DFT results

* diamond (C), substitutional iron dopant, neutral: DFT (r2SCAN) direction-independent on-site spring constant k of iron 46.1 eV/Å²
* 3C-SiC (F-43m), interstitial Fe, charge +2: hybrid DFT (HSE06) direction-independent on-site spring constant k of iron 34.4 eV/Å²
* cubic BAs (F-43m), iron-on-boron substitution, neutral, 1 unpaired electron: DFT (PBEsol) (remark: rough, as its spin state depends on the k-points) on-site IFC of Fe (softest axis) 18.4 eV/Å², Fe self-force constant in the principal direction of intermediate stiffness 18.4 eV/Å², Fe self-force constant along the stiffest principal axis 23.4 eV/Å²